| Compound | Case | Functional | Remark | Result |
|---|---|---|---|---|
| α-cristobalite SiO2(101) slab terminated by 4.9 single Si–OH groups per nm² of surface | etch step (*NH)2(*O)SiF + H2O(g) → (*NH)2SiF(OH) + *OH (H2O breaking the Si-O back bond; NH in place of two of the site's O neighbours), simulation cell of 1.63 nm² | r2SCAN+rVV10 | - | change in the cell's outward dipole (with the products adsorbed, from the surface before the step) 0.17 e Å |
| amorphous InGaZnO4 | O atom (bonded to 2 In and 1 Ga; 3.59 Å from the defect) at interstitial H (charge +1; as a hydroxyl; nearest metals In at 2.5 Å, In at 2.7 Å, Ga at 2.7 Å, Ga at 2.9 Å and In at 3.1 Å) | DFT-r2SCAN | such values missed their lab check; a learned potential made the glass | quadrupole coupling C_Q of ¹⁷O 5.55 MHz; field-gradient asymmetry η 0.27 |